optPBE-vdW run on Cu2BeGeTe4 (space group I-4), neutral Ge self-interstitial, 40-atom cell, from the pure elements (remark: doubtful: it includes the strain energy of another functional's geometry) finished: E_form = 1.86 eV